[GGA-PBE] CuAl3 (Pm-3m), (111) surface, 6.7 Å film: density of states within about 0.2 eV of the Fermi energy = 0.406 states/eV per atom
[GGA-PBEsol] AlGa2Sb3 (Imm2), (100) surface plane, 6.5 Å film: workfunction = 4.77 eV
[r2SCAN+D3(BJ)] NbW3S8 (Pm): mean separation ⟨d⟩ between sulfur and its 3 closest neighbors = 2.445 Å
[GGA-PBE] As3GaIn2 (P3m1), (11-20) surface plane, 6.4 Å film: E_vac − E_VBM = 4.96 eV